First-principles data

Formula & Symmetry & Case & Theory & Result \\
\hline
CaMnCoP2 & I-4m2 & - & PBEsol+DMFT & long-time d-shell moment in the paramagnet (maximum over sites) 0.317 μB; instantaneous d-shell moment (maximum over sites) 1.900 μB; quasiparticle mass renormalisation 1.306 \\
Heusler TiCo2Ga & - & (001) in-plane biaxial strain of +4.5%, no out-of-plane cell relaxation & PBEsol+DMFT & long-time d-shell moment in the paramagnet (maximum over sites) 0.446 μB; instantaneous d-shell moment (maximum over sites) 1.582 μB; quasiparticle mass renormalisation 1.905 \\
TiCo2Pt & P4/mmm & - & PBEsol+DMFT & long-time d-shell moment in the paramagnet (maximum over sites) 0.443 μB; instantaneous d-shell moment (maximum over sites) 1.596 μB; quasiparticle mass renormalisation 1.730 \\
CoPt3Si8 & Pm-3m & - & PBEsol+DMFT & long-time d-shell moment in the paramagnet (maximum over sites) 0.032 μB; instantaneous d-shell moment (maximum over sites) 1.288 μB; quasiparticle mass renormalisation 1.018 \\
MoIrPt & I4mm & - & PBEsol+DMFT & long-time d-shell moment in the paramagnet (maximum over sites) 0.108 μB; instantaneous d-shell moment (maximum over sites) 1.757 μB; quasiparticle mass renormalisation 1.054 \\
Ni5Ag3 & Cmmm & using the Pd5Ag3 cell parameters & PBEsol+DMFT & long-time d-shell moment in the paramagnet (maximum over sites) 0.689 μB; instantaneous d-shell moment (maximum over sites) 1.039 μB; quasiparticle mass renormalisation 5.165 \\
BaMnPF & P4/nmm & - & PBEsol+DMFT & long-time d-shell moment in the paramagnet (maximum over sites) 4.645 μB; instantaneous d-shell moment (maximum over sites) 4.686 μB \\
Ba3Mn2O5 & Immm & on the lattice of Ba3Cu2O5 & PBEsol+DMFT & long-time d-shell moment in the paramagnet (maximum over sites) 4.684 μB; instantaneous d-shell moment (maximum over sites) 4.718 μB \\
ZrRuIrSi2 & I-4m2 & using the ZrRuCoSi2 cell parameters & PBEsol+DMFT & long-time d-shell moment in the paramagnet (maximum over sites) 0.000 μB; instantaneous d-shell moment (maximum over sites) 1.383 μB; quasiparticle mass renormalisation 1.036 \\
β-LiRhO2 & - & - & PBEsol+DMFT & long-time d-shell moment in the paramagnet (maximum over sites) 0.000 μB; instantaneous d-shell moment (maximum over sites) 0.978 μB \\
TaTiW2 & P2/m & - & PBEsol+DMFT & long-time d-shell moment in the paramagnet (maximum over sites) 0.216 μB; instantaneous d-shell moment (maximum over sites) 1.605 μB; quasiparticle mass renormalisation 1.091 \\
Nb3CrC4 & Pm-3m & - & PBEsol+DMFT & long-time d-shell moment in the paramagnet (maximum over sites) 1.720 μB; instantaneous d-shell moment (maximum over sites) 2.476 μB \\